First-principles data

- gas-phase addition of BH3 to MoO2Cl2 to form MoH(O)(BH2O)Cl2: ωB97X-D3(BJ) Hirshfeld partial charge on Mo in the reaction product 0.84 e, Hirshfeld partial charge on B in the reaction product 0.23 e
- gas-phase reaction Ir(hfac)(CO)2 → Ir(hfac)(CO) + CO, hfac: hexafluoroacetylacetonato: ωB97M-V//PBE0-D3(BJ) (remark: not checked against measurements) BDE at 298 K 275.7 kJ/mol, ΔG (298 K, 1 bar) 227 kJ/mol, ΔG (500 K, 1 bar) 193 kJ/mol, ΔG (700 K, 1 bar) 159 kJ/mol
- amorphous phase of In-Ga-Zn-O with 3:1:1 cation stoichiometry, In atom (bonded to 5 O; 3.17 Å from the defect) at an O vacancy (charge +2; the missing O was bonded to 3 In; nearest metals In at 2.1 Å, In at 2.2 Å, In at 2.3 Å, In at 3.2 Å and In at 3.3 Å): LAK on r²SCAN geometries (remark: such values missed their lab check, which had only other elements; a learned potential made the glass) ¹¹⁵In quadrupole coupling C_Q (eQV_zz/h) 195 MHz
- hydroxylated m-ZrO2(-111) with 4.5 bridging OH/nm², reaction MoOF4 → MoOF3* + F*, surface cell area 1.33 nm²: HSE06-D3(BJ)//r²SCAN+rVV10 (remark: r2SCAN+rVV10 missed its lab check on barriers; includes a rearrangement of the surface) Ea from the adsorbed state 1.56 eV
- extra Ru atom in phosphosilicate glass with one P to eight Si, EF − E_VBM = Eg/2: DFT-r2SCAN (remark: not checked against measurements; the glass is a bond-switching model) stable charge state q 0.00 e
- gas-phase dissociation MoCl3(NMe2) → MoCl3 + NMe2: r²SCAN-D4//ωB97X-D3(BJ) (remark: not checked against measurements) BDE(0 K) 2.86 eV
- O-site F dopant in a-InGaZnO4 (3 K/ps quench), nearest neighbors of the original O atom: Ga (1.85 Å), Zn (1.96 Å), In (2.16 Å), In (2.38 Å): DD-PBE0 (remark: a learned potential made the glass; not checked against measurements; one site in one model) reaction energy for filling the oxygen vacancy with ½F2 (charge state 0 → +1, Fermi level at the CBM, negative if favorable) -3.34 eV, reaction energy for filling the oxygen vacancy with ½F2 (charge state +2 → +1, Fermi level at the CBM, negative if favorable) -5.75 eV
- the transition state of the gas-phase ligand exchange Si(CH3)4 + AlH3 → SiH(CH3)3 + AlH2(CH3), singlet path: ωB97X-D3(BJ) Al-C distance (forming bond) 2.04 Å, Mayer bond order of the incipient Al···C bond 0.72